First-principles data

With rev-vdW-DF2, we obtain for the band of the C-C stretch of CH3 bonded to C (mixed with the wag of CH2 bonded to C and Si; one mode per cell) at the reacting site after the step O-H* + Si(nPr)Cl3 → O-Si(nPr)Cl2* + HCl on amorphous SiO2 with 4.1 OH per nm² (1.5 nm² cell) (remark: one small patch, and a learned potential made the glass; the product may have lower forms) a mean bond distance of the stretching bonds of 1.528 Å.
Calculations on the band of the Si-O stretch of O bonded to Mo and Si (mixed with the Mo-O stretch of O bonded to Mo and Si; one mode per cell) at the reacting site after the step MoO2Cl2 → MoO2Cl* + Cl* on Si(100)-p(2×2) (clean, buckled dimers) (cell covering 1.2 square nanometres) with PBEsol (remark: the product may have lower forms) yield a mean bond distance of the stretching bonds of 1.689 Å.
Calculations on the band of the O-H stretch of hydrogen-bonded OH bonded to two Hf (the lower in wavenumber of 2 such; one mode per cell) at the reacting site after the step O-H* + HfI4 → O-HfI3* + HI on hydroxylated monoclinic HfO2(-111), with 2.3 terminal OH and 2.3 bridging OH per nm² (1.3 nm² cell) with rev-vdW-DF2 (remark: the product may have lower forms) yield a mean bond distance of the stretching bonds of 1.019 Å.
With rev-vdW-DF2, we obtain for the band of the symmetric C-H stretch of CH3 bonded to C (3 modes per cell) at the reacting site after the step AsH2C(CH3)3(g) → AsHC(CH3)3* + H* (at two bonded surface atoms (bare Al and bare As)) on clean AlAs(110) (1.4 nm² cell) (remark: the product may have lower forms) a mean bond distance of the stretching bonds of 1.106 Å.
Calculations on the band of the Ge-H stretch of GeH bonded to three Ge (8 modes per cell) on H-passivated Ge(100)-2×1 surface made up of H–Ge–Ge–H dimers (cell covering 1.3 square nanometres) with PBEsol yield a mean bond distance of the stretching bonds of 1.550 Å.
With r2SCAN+rVV10, we obtain for the band of the O-H stretch of hydrogen-bonded OH bonded to two Al (the 2nd highest in wavenumber of 3 such; 3 modes per cell) at the reacting site after the step O-H* + MoF6 → O-MoF5* + HF on hydroxylated α-Al2O3(0001), with 15.3 bridging OH per nm² (1.4 nm² cell) (remark: the product may have lower forms) a mean bond distance of the stretching bonds of 0.962 Å, a Cartesian force constant of the bonded pair projected onto the bond axis of 48.6 eV/Å² and a d(H···F) of 1.92 Å.
With r2SCAN+rVV10, we obtain for the band of the symmetric N-H stretch of weakly hydrogen-bonded NH2 bonded to Si (one mode per cell) at the reacting site after the step N-H* + HfCp(NMe2)3 → N-Hf(C5H5)(NMe2)2* + HNMe2 on β-Si₃N₄(0001) surface terminated with 6.0 NH₂ and 6.0 NH per nm² (cell covering 1.5 square nanometres) (remark: the product may have lower forms) a mean bond distance of the stretching bonds of 1.012 Å, a Cartesian force constant of the bonded pair projected onto the bond axis of 41.7 eV/Å² and a d(H···N) of 2.28 Å.
Calculations on the band of the Al-N stretch of NH3 bonded to Al (mixed with the motion of the slab's own bonds; wag of NH2 bonded to Al; 4 modes per cell) on AlN(0001) with 0.75 ML NH₂ and 0.25 ML NH₃ on the top-layer Al atoms (cell covering 1.0 square nanometres) with PBEsol (remark: the slab has an unscreened polarization field) yield a mean bond distance of the stretching bonds of 1.931 Å.